The band of the antisymmetric Hf-Cl stretch of Cl bonded to Hf (one mode per cell) at the reacting site after the step Hf-O-H* + HfCl4 → Hf-O-HfCl3* + HCl (earlier: HfCl4 binds at O-H and loses Cl as HCl, then H2O replaces the grafted group's Cl with OH, releasing HCl (three times)) on hydroxylated (101) face of α-cristobalite SiO₂ with 4.9 OH nm⁻² present as single silanols (lateral cell size 1.6 nm²) was studied in rev-vdW-DF2 (remark: such values missed their lab check in r2SCAN+rVV10; the product may have lower forms; less sure, as it couples to atoms that were held), where its harmonic normal-mode frequency equals 302 1/cm.